Computed values

Compound  Space group  System  Method  Remark  Result
HfZrO4  P-1  Ca on Hf's site, an ordered alloy  HSE  this charge state isn't settled  distance from the Ca atom to its nearest neighbour, O (charge -2) 2.20 Å; displacement of the Ca atom from the lattice site (charge -2) 0.05 Å
rhombohedral TiBaO3  -  Ca_Ba center  r²SCAN  -  distance from the Ca atom to its nearest neighbour, O (charge +2) 2.38 Å; displacement of the Ca atom from the lattice site (charge +2) 0.34 Å